Computed values

Task: estimate the r2SCAN+rVV10 result for a neutral H interstitial in InGa2SbAs2 (space group P3m1) (24-atom cell, from the pure elements) (remark: doubtful: it includes the strain energy of another functional's geometry).
Answer: defect formation energy 1.43 eV